Within transition-state theory on rev-vdW-DF2//r2SCAN+rVV10, Mo(CO)6 adsorbed on a full inhibitor layer of butyltrihydroxysilane (bound by Si(nBu)(OH)3 + OH* → SiC4H11O3* + H2O; 3.6 per nm²), less one molecule per cell, on a-Al2O3 slab with 7.2 surface OH per nm² (A = 1.11 nm² per cell) (remark: not checked against measurements; one patch of a glass that a learned potential made; the reference layer relaxed to a lower form; the slab has a lower form; with estimated vibrations) is found to have an Arrhenius desorption activation energy of the intact molecule at 250 °C of 0.47 eV, a 150 °C rate constant for desorption as the intact molecule, as log10(k/s⁻¹) of 10.8, a 250 °C rate constant for desorption as the intact molecule, as log10(k/s⁻¹) of 11.9 and a 350 °C rate constant for desorption as the intact molecule, as log10(k/s⁻¹) of 12.6. Within PBE0-D3(BJ), the gas-phase reaction AlCl2(OiPr) → AlCl(OiPr) + Cl is found to have an Al-Cl bond distance to the departing ligand in the reactant complex of 2.083 angstrom, a total Wiberg-Mayer bond index to the leaving ligand of 0.93, a relaxed force constant of the bond that breaks of 265 N/m, a Σq_Bader over the atoms of the leaving ligand, reactant state of -0.82 e and an electronic dissociation energy to frozen fragments of 486 kJ mol⁻¹. Fe substituting for Si in 4H-SiC (4H, Si(h) site, charge state -1, 5 unpaired electrons, free-carrier scattering neglected, defect concentration 1×10²⁰ cm⁻³, directionally averaged) was studied in PBEsol (partly with r2SCAN force constants) + T-matrix and Boltzmann transport (remark: the same calculation in r2SCAN missed its lab check on dopants that give free carriers; leaves out scattering by the defect's spin or reorientation), where its LTC at 300 K with the defect modelled solely by its mass difference ΔM equals 277 W m-1 K-1. Within ωB97X-D3(BJ), the gas-phase oxygen atom transfer reaction Co(CO)3 + N2O → CoO(CO)3 + N2 (remark: spin-contaminated) is found to have a transition-state entropy at 298 K and 1 bar (relative to the separated reactants, doublet path, step 2 of 2) of -127.2 J/(mol K) and a zero-point contribution to the transition-state enthalpy (relative to the separated reactants, doublet path, step 2 of 2) of -5.0 kJ/mol.